calcium metavanadate [#12], on the r2SCAN structure by PBE0 (remark: it relaxed far from the starting structure) → calculated smallest direct band-gap energy E_g,dir 5.30 eV